According to r²SCAN, interstitial H at the metastable form of the coincidence interface of Si-terminated NiSi2(111) with O-terminated α-quartz SiO2(0001) (most stable site, solute coverage 1 atom per 0.88 nm², 7:4 coincidence cell, 19.1° rotation, SiO2 strained 2.4% and 2.4%) (remark: an idealized interface, with no sites tried inside the SiO2; the partner has distorted; the clean interface may be only metastable) has a closest H-Si separation at the solute atom of 1.49 Å, a q_Bader of the H solute of -0.66 e and a V_Voronoi of the H solute of 21.2 Å3. At the GGA-PBEsol level, the band of the bend of OH bonded to Si (mixed with the Si-O stretch of OH bonded to Si; motion of the slab's own bonds; the lower in wavenumber of 2 such; one mode per cell) at the reacting site before the step O-H* + O-SiH3* → (O)2SiH2* + H2 (earlier: SiH3(NiPr2) binds at O-H and loses NiPr2 as HNiPr2) on amorphous SiO2 with 4.1 OH/nm² (supercell cross-section 1.5 nm²) (remark: not checked against measurements; one small patch, and a learned potential made the glass; rough, from few k-points) shows an IR intensity per cell summed over both in-plane directions of 8.3 km/mol. At the r²SCAN level, interstitial hydrogen in an amorphous ZrO2 stack between TiN(001) electrodes, enriched by 5.2 O per nm² (interface 1, 2.0 Å from the electrode's surface plane, 8.6×10¹³ /cm²) (remark: one site in one model; only its sign was checked against measurements) shows a change in electron barrier height, ΔΦB,n (positive = higher EWF) of -0.10 eV. According to ωB97M-V//r2SCAN+rVV10, tricarbonyl(trimethylenemethane)ruthenium adsorbed on a full inhibitor layer of butyltrihydroxysilane (bound by Si(nBu)(OH)3 + NH2* → SiC4H11O3* + NH3; 3.4 per nm²), less one molecule per cell, on NH2/NH-terminated amorphous Si3N4 (4.3 NH2/nm², 4.3 NH/nm²) (simulation cell cross-section 1.16 nm²) (remark: not checked against measurements; one patch of a glass that a learned potential made; the reference layer relaxed to a lower form; the slab has a lower form) has a molecular adsorption energy, E(surface + molecule) − E(surface) − E(molecule) of -0.80 eV. According to optB88-vdW//rev-vdW-DF2, the reaction 3/2 Al(CH3CH(CH2)CH3)3(g) + CoCp2(g) → CoAl(s) + 1/2 AlCp(g) + 3/2 CpH(g) + 3/2 CH3CH(CH3)CH3(g) + 3 CH3C(CH2)CH3(g) (remark: this method missed its lab check, putting depositions too far uphill) has an electronic contribution to the reaction energy of -0.04 eV, a Gibbs reaction energy at 200 °C, all gases at 1 bar each of -3.11 eV, a Gibbs reaction energy at 300 °C, all gases at 1 bar each of -3.70 eV and a Gibbs reaction energy at 400 °C, all gases at 1 bar each of -4.29 eV. At the ωB97M-V without VV10//ωB97X-D3(BJ) level, gaseous TeH(SiH3) (name: hydrido(silyl)tellurium) (remark: not checked against measurements) shows a mean static electronic polarizability ⟨α⟩ of 10.7 Å3. According to r²SCAN, a single Ga atom inserted into an organosilicate glass network (SiCOH) with a 2:3 ratio of methyl groups to Si atoms (defect charge +1, ensemble average over cells) (remark: the glass is a bond-switching model) has a Bader charge of gallium (Ga) at the beginning of the diffusion hop of 0.86 e, a M_tot (initial state of migration) of 0 μB, a nearest-neighbour distance of Ga in the initial state of migration of 2.38 Å and a deformation energy of the glass, initial site of the hop of 0.37 eV. At the transition-state theory with Eckart tunneling on ωB97M-V//ωB97X-D3(BJ) level, the gas-phase reaction HfCp2Cl2 + HOSiH2OSiH2OH → Hf(OSiH2OSiH2OH)CpCl2 + CpH (path: direct proton transfer from the second OH; second reactant: a molecular model of a pair of neighbouring silanols; surface modeled: silica) (remark: not checked against measurements; part of the path wasn't followed, so the barrier may be higher; a far lower saddle may exist) shows a high-pressure-limit log₁₀(reaction efficiency per collision) at 100 °C of -13.2, a high-pressure-limit log₁₀(reaction efficiency per collision) at 200 °C of -12.2, a high-pressure-limit log₁₀(reaction efficiency per collision) at 300 °C of -11.5 and a high-pressure-limit log₁₀(reaction efficiency per collision) at 400 °C of -10.9. At the ωB97M(2)//PBE0-D3(BJ) level, the gas-phase reaction GeHEt3 → GeHEt2 + Et shows a bond dissociation enthalpy (BDE) at 298 K of 323.9 kJ/mol. According to r2SCAN+rVV10 on rescaled rev-vdW-DF2 geometries, the NiAl(110) slab with one Ru atom substituted at the Al site 2.1 Å below its Al/Ni-terminated surface (remark: the same calculation in rev-vdW-DF2 missed its lab check on pure metals) has a substitutional energy of Ru at the Al site (μ_Ru and μ_Al from the pure solids) of 2.10 eV and a seg. energy (ref. like site at depth 4.2 Å, negative favors this site) of -0.16 eV. According to r2SCAN+rVV10, the reaction Ru(EtCp)2 → C14H17Ru* + H* (by C-H scission; Ru(EtCp)2 = bis(ethylcyclopentadienyl)ruthenium) at a full inhibitor layer of butanal (bound by butanal → C4H7O* + ½ H2; 3.8 per nm²), less one molecule per cell, on clean ruthenium (0001) surface (simulation cell cross-section 1.57 nm²) (remark: the inhibitors move aside, over an unknown barrier) has a d(C–H) of the reacting pair at the TS of 1.58 Å, a d(H–Ru) of the reacting pair at the TS of 1.64 Å and a d(C–Ru) of the reacting pair at the TS of 2.57 Å. At the ωB97M-V/C-PCM//B3LYP-D4 level, H3O⁺-assisted hydrolytic Si–C bond rupture in aqueous medium (Si(OH)3-CH(SiH3)2 cluster for SiC or SiCO) (3 additional explicit water molecules, 1 M etchant, dissociative pathway) (remark: this method missed its lab check; probably too high, as the hydronium must stay beside the bond) shows a Gibbs free energy of the reactant complex relative to the separated reactants at 25 °C of 27.6 kJ/mol, a Gibbs free energy of the first transition state (H transfer) relative to the separated reactants at 25 °C of 173.9 kJ/mol, a relative Gibbs free energy of Int1 (bond unbroken, 25 °C, separated reactants = 0) of 155.9 kJ/mol, a Gibbs energy of the second transition state relative to the separated reactants (Si-C breaks, 25 °C) of 159.0 kJ/mol, a free-energy change at 25 °C from the separated reactants to the second intermediate (in which the bond is broken and the site left vacant) of 124.1 kJ/mol and a G(product complex) − G(separated reactants) at 25 °C of -33.9 kJ/mol.